First-principles data

[PET-OMat-S (machine-learned potential)] Os4FeGa5 (P4/mmm), -0.8% biaxial strain in the (110) plane: E_strained − E_unstrained = 1.909 meV/atom, avg. in-plane stress (+ = tension) = -2.827 GPa
[HSE06+D3] trigonal gallium monosulfide (P-3m1): density ρ = 3.873 g/cm3, avg. NN distance rNN = 2.327 angstrom, cell parameter a = 3.587 angstrom, length of lattice vector c = 7.833 angstrom, average distance from the Ga site to its first coordination shell = 2.327 angstrom; vs measured: GaS (hexagonal (lamellar), P63/mmc): density 3.86 g/cm³
[MS-B86bl] WSBr2I2 (P1): harmonic average of the effective mass of holes over crystal directions = 5.702 m_e
[PET-MAD-S 1.6+D3(BJ) (machine-learned potential)] orthorhombic Hg2SnSiP4 (Fmm2): volume = 22.8 Å^3/atom